DFT results

* BaIrSnGe [P4/nmm]: DFT-HSE06 mean density of states in a window of roughly ±0.2 eV centred on EF 0.319 states/eV per atom
* (100)-oriented IrAu2Zn5 surface [No. 139], slab thickness = 4.0 Å: DFT-PBEsol mean density of states in a window of roughly ±0.2 eV centred on EF 0.348 states/eV per atom
* TiTaAl2C4 [No. 12]: DFT (LDA) mean density of states in a window of roughly ±0.2 eV centred on EF 0.339 states/eV per atom
* PtTe2 [C2/m]: rVV10 mean density of states in a window of roughly ±0.2 eV centred on EF 0.316 states/eV per atom, mean Fermi speed 5.033 10⁵ m/s
* (0001)-oriented YbHg3 surface [No. 194], slab thickness = 9.9 Å: DFT-r2SCAN mean density of states in a window of roughly ±0.2 eV centred on EF 0.529 states/eV per atom
* (11-20)-oriented LaPdSi surface [No. 194], slab thickness = 6.3 Å: DFT-HSE06 mean density of states in a window of roughly ±0.2 eV centred on EF 0.680 states/eV per atom
* (110)-oriented TiWCr2N2 surface [No. 99], slab thickness = 8.3 Å: DFT-PBEsol mean density of states in a window of roughly ±0.2 eV centred on EF 0.465 states/eV per atom
* Ta3W2Mo [Cmmm], (010) surface, 6.8 Å film: DFT-PBEsol mean density of states in a window of roughly ±0.2 eV centred on EF 0.993 states/eV per atom
* Fe3Pt [I4/mmm]: DFT-PBEsol mean density of states in a window of roughly ±0.2 eV centred on EF 1.159 states/eV per atom, near-EF spin polarization -39.73 %, isotropic shear modulus μ (Hill approximation) 42.05 GPa, Hill-averaged Young's modulus 117.0 GPa, c11 208.1 GPa, c12 192.0 GPa
* Sc5HfN4, (100)-oriented slab, thickness t ≈ 13 Å (ordered-cell indices), Al substitution at the outermost Sc sites: DFT-PBEsol mean density of states in a window of roughly ±0.2 eV centred on EF 0.468 states/eV per atom
* (110)-oriented Sc3RuAg2 surface [No. 123], slab thickness = 6.9 Å: AM05 mean density of states in a window of roughly ±0.2 eV centred on EF 0.890 states/eV per atom
* MgAuAg3 [Cmcm], (110) surface, 7.9 Å film: PBEsol+D3(BJ) mean density of states in a window of roughly ±0.2 eV centred on EF 0.311 states/eV per atom
* NbRu6Al5 [Immm], (001) surface, 12.7 Å film: DFT-PBEsol mean density of states in a window of roughly ±0.2 eV centred on EF 0.803 states/eV per atom
* (010)-oriented Y3RhPd2In2Sn surface [No. 38], slab thickness = 19.7 Å: DFT-HSE06 (remark: doubtful) mean density of states in a window of roughly ±0.2 eV centred on EF 0.509 states/eV per atom
* SnTe3 [No. 123]: WC+SOC mean density of states in a window of roughly ±0.2 eV centred on EF 0.515 states/eV per atom
* (001)-oriented TaRu2 surface [No. 141], slab thickness = 6.0 Å: r2SCAN+SOC mean density of states in a window of roughly ±0.2 eV centred on EF 0.961 states/eV per atom